DFT results

1. W3MoCo2 intermetallic in Fmm2: PET-OMat-S (machine-learned potential) wavenumber of the lowest-lying optical phonon at the Brillouin zone centre (negative if imaginary) 113.0 cm-1
2. VPdSb (vanadium palladium antimonide) in F-43m, 2.5 GPa: r²SCAN (remark: doubtful: the result may have an error that comes from the set-up or the analysis) wavenumber of the lowest-lying optical phonon at the Brillouin zone centre (negative if imaginary) -175.1 cm-1
3. PdNiGe (palladium nickel germanide) in P4/nmm, (110) biaxial strain, ε = +1.5%: PET-OMAD-S (machine-learned potential) wavenumber of the lowest-lying optical phonon at the Brillouin zone centre (negative if imaginary) 80.49 cm-1
4. InGa4As5 (indium gallium arsenide) in I-4m2: GFN1-xTB (tight binding) wavenumber of the lowest-lying optical phonon at the Brillouin zone centre (negative if imaginary) 28.95 cm-1